Computed values

cubic gallium arsenide, gallium-site barium, charge -1, Ba relaxed off the site, no free-carrier scattering, 1e20 defects/cm³ by HSE06 (partly with r²SCAN force constants) + T-matrix and Boltzmann transport (remark: the same calculation in r2SCAN missed its lab check on dopants that give free carriers; the defect's scattering is probably a little low; from a small supercell, whose images affect the defect strongly; rough, as an atom is too loosely held to be harmonic) -> average phonon-defect relaxation rate 1/τ at 0.5 THz, force-constant change only 1.2 ns⁻¹, average phonon-defect relaxation rate 1/τ at 1 THz, force-constant change only 120 ns⁻¹, average phonon-defect relaxation rate 1/τ at 1.5 THz, force-constant change only 82 ns⁻¹, average phonon-defect relaxation rate 1/τ at 2 THz, force-constant change only 110 ns⁻¹, average phonon-defect relaxation rate 1/τ at 3 THz, force-constant change only 76 ns⁻¹, average phonon-defect relaxation rate 1/τ at 4 THz, force-constant change only 20 ns⁻¹
the gas-phase reaction AlH2(NHtBu) → AlH2 + NHtBu by a collision-limit estimate on ωB97M-V//PBE0-D3(BJ) (remark: not checked against measurements) -> upper limit of log10 k∞ (k∞ in s⁻¹) at 200 °C -28.8, upper limit of log10 k∞ (k∞ in s⁻¹) at 300 °C -20.5, upper limit of log10 k∞ (k∞ in s⁻¹) at 400 °C -14.6
amorphous ternary oxide containing indium and zinc in a mole ratio of 1 to 3, O atom (neighbours Zn at 1.93 Å (which has 4 O), Zn at 1.94 Å (4 O), Zn at 1.97 Å (4 O), Zn at 1.97 Å (4 O); 2.82 Å from the defect) at an O vacancy (charge 0; the missing O was bonded to 1 In and 3 Zn; nearest metals Zn at 1.7 Å, In at 1.9 Å, Zn at 2.1 Å, Zn at 2.4 Å and Zn at 3.2 Å) by DFT-r2SCAN (remark: not checked against measurements; a learned potential made the glass; it may ionize in a larger cell; with the core hole its sign may differ) -> initial-state O 1s core-level binding energy shift relative to the O average in the defect-free film 0.09 eV, initial-state O 1s core-level binding energy shift relative to the same atom in the defect-free structure 0.37 eV
CO adsorbed on bare cubic TaN(100), distorted, coverage 0.65 per nm², intact by r²SCAN+rVV10 (remark: the thin slab distorts; the surface is metastable, as it has a lower form; at best metastable, as a reacted form is lower in r2SCAN+rVV10; a bond of the surface opens) -> total Bader charge summed over the adsorbate atoms, net of nuclear charge 0.67 e, adsorbate-induced work function change -0.52 eV